Calculated properties

When SrAu4In in F-43m is calculated with GGA-PBEsol (remark: without LO-TO splitting), the top zone-centre optical mode is 192 cm⁻¹.

When HfZrCN in Pmn21 is calculated with r2SCAN+D3(BJ), the heat of formation is -1.2 eV atom⁻¹.

We ran MACE-MPA-0 (machine-learned potential) on CoNiCu2 in I-4m2 and found that its G_VRH is 75.14 GPa, its isotropic Young's modulus in the Voigt–Reuss–Hill (VRH) scheme is 195.9 GPa, its second-order elastic constant C11 is 221.3 GPa, its second-order elastic constant C12 is 134.9 GPa, its second-order elastic constant C13 is 139.7 GPa and its second-order elastic constant C33 is 225.6 GPa.

We ran GGA-PBEsol on Sr3SeO6 in R-3 and found that its Debye temperature (elastic) is 361.2 K.

We ran DFT-LDA on cubic boron arsenide in F-43m, #216 (under biaxial strain of +2% in the (110) plane) and found that its E_strained − E_unstrained is 11.85 meV/atom and its mean in-plane stress (negative in compression) is 7.013 GPa.

When tetragonal ZrCo2As2 in I4/mmm, #139 is calculated with HSE, the V/N is 14 Å^3/atom.

When Sr2Bi2O7 in Imma is calculated with DFT-LDA (remark: doubtful: the gap is so narrow that the bands may be inverted), the reciprocal of the direction-averaged inverse hole effective mass is 1.774 m₀.

We ran MACE-MPA-0 (machine-learned potential) on hexagonal W4MoN5 in P-6m2, #187 and found that its bulk modulus B0 is 476 GPa.

When tetragonal CaScP in P4/nmm, #129 is calculated with OFR2, the density of electronic states g(E) within roughly 0.2 eV on either side of the Fermi level is 0.807 states/eV per atom.

We ran PET-OMAD-S (machine-learned potential) on rhombohedral IrNiSi4 in R-3m, #166 (remark: without LO-TO splitting) and found that its top zone-centre optical mode is 392 cm⁻¹.

When triclinic CsLiTeBrCl5 in P1, #1 is calculated with GGA-PBEsol (remark: doubtful), the reciprocal of the direction-averaged inverse hole effective mass is 8.364 m₀.

We ran GW (G₀W₀@r2SCAN) on tetragonal Mg2SeTe in I-42d, #122 (under biaxial strain of -0.75% in the (100) plane) and found that its theoretical band gap is 4.0 eV.

We ran MACE-MPA-0 (machine-learned potential) on tetragonal Sr4CdO5 in I4/mmm, #139 and found that its lowest optical-branch frequency at the BZ center (negative for an imaginary mode) is -42.61 cm⁻¹.

When trigonal WTiSiC3 in P3m1, #156 is calculated with MACE-MPA-0 (machine-learned potential), the second-order elastic constant C44 is 42.09 GPa, the Poisson's ratio (Voigt–Reuss–Hill average) is 0.348, the vL (polycrystal) is 6.174 km/s, the speed of sound (shear waves, polycrystal) is 2.984 km/s and the Debye temperature (elastic) is 436.8 K.

We ran r²SCAN on orthorhombic cobalt monosilicide in Pnma, #62 (-0.5% [010] uniaxial strain) and found that its longest center-to-vertex distance in the Co coordination polyhedron is 2.358 Å.

We ran PBEsol+D3(BJ) on wurtzite magnesium telluride and found that its energy relative to the R3m phase is 0.65 meV/atom.

We ran DFT-LDA on tetragonal BeCdPb2Bi4 in I-4, #82 and found that its density of electronic states g(E) within roughly 0.2 eV on either side of the Fermi level is 0.251 states/eV per atom.

When trigonal Ga2B4As3Sb3 in P3m1, #156 is calculated with HSE, the V/N is 19 Å^3/atom.

We ran GGA-PBEsol on tetragonal W5Ti3 in P-4m2, #115 (remark: doubtful) and found that its density of electronic states g(E) within roughly 0.2 eV on either side of the Fermi level is 1.012 states/eV per atom.

We ran r²SCAN on cubic LiNbOsSn in F-43m, #216 and found that its me* is 0.38 m₀.

When YSc3Hf4Ag4 in Cm is calculated with r2SCAN+SOC, the theoretical band gap is 0.0 eV.

We ran PET-MAD-S 1.6 (machine-learned potential) on hexagonal SrCdSi in P63/mmc, #194 and found that its G_VRH is 37.44 GPa, its isotropic Young's modulus in the Voigt–Reuss–Hill (VRH) scheme is 89.50 GPa, its second-order elastic constant C11 is 127.5 GPa, its second-order elastic constant C12 is 31.85 GPa, its second-order elastic constant C13 is 22.88 GPa and its second-order elastic constant C33 is 60.56 GPa.

When monoclinic La2AlSbTe6 in Cm, #8 is calculated with MACE-MPA-0+D3(BJ) (machine-learned potential) (remark: without LO-TO splitting), the top zone-centre optical mode is 231 cm⁻¹.

We ran GGA-PBEsol on monoclinic CaTlSbBr2Cl4 in C2, #5 and found that its bulk modulus B0 is 16 GPa.

When monoclinic Li2In2SeS3 in C2, #5 is calculated with r²SCAN, the average bond length from In to its 4 closest atoms is 2.506 Å.

We ran HSE on tetragonal Pb5Au2O8 in I4/mmm, #139 (using the Ba5Au2O8 cell parameters) and found that its theoretical band gap is 0.9 eV.

When tetragonal RuRh2Pt in I4/mmm, #139 is calculated with r²SCAN, the 300 K lattice-scattering resistivity in the basal plane is 7.452 μΩ·cm, the ρph(300 K) along c is 11.04 μΩ·cm, the λep is 0.421 and the electronic MFP λe (T = 300 K) is 6.247 nm.

We ran PET-MAD-S 1.6 (machine-learned potential) on tetragonal Tl2At3 in I41/amd, #141 (remark: without LO-TO splitting) and found that its top zone-centre optical mode is 108 cm⁻¹.

We ran GGA-PBEsol on CaMg3Se4 in Cm (at 2 GPa) and found that its static εr is 10.

When TlAlPAs in R3m (on the lattice of InAlPAs) is calculated with GGA-PBEsol, the lowest optical-branch frequency at the BZ center (negative for an imaginary mode) is 29.12 cm⁻¹.

When tetragonal TiMoCN in I-4m2, #119 (using the TiNbCN cell parameters) is calculated with BLYP, the density of electronic states g(E) within roughly 0.2 eV on either side of the Fermi level is 0.640 states/eV per atom.

When orthorhombic CoPd5 in Cmmm, #65 is calculated with r²SCAN (remark: without LO-TO splitting), the top zone-centre optical mode is 219 cm⁻¹.